First-principles data

Calculations on a Si atom (bonded to H and 3 N) of intact adsorbed SiH(NMe2)3 on bare, unpassivated (001) surface of the C54 polymorph of TiSi2 (0.64 nm⁻² coverage) with r2SCAN ΔSCF on r2SCAN+rVV10 geometries (remark: its lab check passed, but had no case like this; the thin slab distorts; the surface is metastable, as it has a lower form) yield an initial-state contribution to the substrate-referenced silicon 2p3/2 binding-energy shift of 1.30 eV.